Q: What does a mean-field microkinetic model on rev-vdW-DF2 (worse than guessing on published processes) give for the thermal ALD cycle Rh(CH2CHCH2)(CO)2 / purge / H2O / purge for Rh on Rh(100) (doses: 10 Pa for 2 s then 100 Pa for 10 s, with 5 s purges) (remark: this model missed its lab check; the model has no sink for the precursor's carbon, so any that stays limits growth; saturation is unsure, as dense layers rebuild the surface; self-limited growth, with solid C favoured)?
A: The net Rh growth per cycle at 200 °C is 0.60 atoms/nm².